Simulation summary

Ba$_{2}$CuNiSb$_{2}$ in P$\bar{6}$m2 by r2SCAN+rVV10 => states at the Fermi level 0.50 per eV per atom